Calculated properties

We ran HSE on NbRu2Cu [Fm-3m] and found that its lowest zone-center optical phonon frequency (negative if imaginary) is 153.0 1/cm.
We ran r²SCAN on Mg3CdTe3S [R3m] and found that its CBM effective mass is 0.21 mₑ.
When SrPb2SiCl2 [C2/m] is calculated with r²SCAN (remark: doubtful), the mean atomic volume is 32 Å³ per atom.
We ran r2SCANh on MnPtO4 [P-1] and found that its max. atomic spin moment ms is 2.997 Bohr magnetons.